We ran DFT-r2SCAN on Cd2HgZnTe4 (space group P3m1, no. 156) (strained +6.75% in shear between [0001] and [11-20]) (remark: without LO-TO splitting) and found that its highest zone-center phonon frequency is 176 cm-1. In experiments on SiO2 (quartz, P3121) at ambient pressure, the band gap is 9.0 eV (approximate). We ran DFT-HSE06 on alpha-quartz silicon(IV) oxide (space group P3221, no. 154) (at a pressure of 3 GPa) and found that its computed band gap is 8.0 eV.